We ran HSE06 (partly with r²SCAN force constants) + T-matrix and Boltzmann transport on C at an interstitial site in monoclinic gallia (direction-averaged, q = +4, n_def = 1e20 cm⁻³, carrier-phonon scattering not included) (remark: the same calculation in r2SCAN missed its lab check on dopants that give free carriers; the defect's scattering is probably a little low; rough, as a distortion around the defect is nearly unstable) and found that its lattice thermal conductivity κ_L at room temperature with the defect modeled as a massless force-constant perturbation is 8.65 W m-1 K-1.

When Ti on C's site in 3C-SiC in F-43m (charge +1, 1 unpaired electron, Ti relaxed off the site, like an interstitial beside a vacancy, no free-carrier scattering) is calculated with r²SCAN + T-matrix and Boltzmann transport (remark: this method missed its lab check on dopants that give free carriers; the defect's scattering is probably a little low; leaves out scattering by the defect's spin or reorientation; may not be converged in the phonon mesh), the κ_ph (T = 300 K, n_def = 1 × 10¹⁷ cm⁻³) is 502 W m-1 K-1, the κ_L at room temperature with 1 × 10¹⁸ defects/cm³ is 479 W m-1 K-1, the phonon contribution to the thermal conductivity at room temperature with 1 × 10¹⁹ defects per cm³ is 364 W m-1 K-1 and the lattice thermal conductivity at room temperature for a defect concentration of 1 × 10²⁰ cm⁻³ is 191 W m-1 K-1.

When In incorporated on the Zn sublattice in sphalerite zinc(II) selenide (defect charge +1, concentration 1e20 cm⁻³, carrier-phonon scattering not included) is calculated with PBEsol (partly with r²SCAN force constants) + T-matrix and Boltzmann transport (remark: the same calculation in r2SCAN missed its lab check on dopants that give free carriers), the lattice thermal conductivity at room temperature with defect scattering from the mass difference only is 16.5 W m-1 K-1.

We ran HSE06 (partly with r²SCAN force constants) + T-matrix and Boltzmann transport on Pt on In's site in bixbyite In2O3 in Ia-3 (S6-symmetric In site, charge +2, 1 unpaired electron, no free-carrier scattering) (remark: the same calculation in r2SCAN missed its lab check on dopants that give free carriers; the defect's scattering is probably a little low; leaves out scattering by the defect's spin or reorientation) and found that its κ_ph (T = 300 K, n_def = 1 × 10¹⁷ cm⁻³) is 12.8 W m-1 K-1, its κ_L at room temperature with 1 × 10¹⁸ defects/cm³ is 12.7 W m-1 K-1, its phonon contribution to the thermal conductivity at room temperature with 1 × 10¹⁹ defects per cm³ is 12.6 W m-1 K-1, its lattice thermal conductivity at room temperature for a defect concentration of 1 × 10²⁰ cm⁻³ is 11.5 W m-1 K-1 and its phononic thermal conductivity at room temperature with 1 × 10²¹ defects per cubic centimetre is 7.71 W m-1 K-1.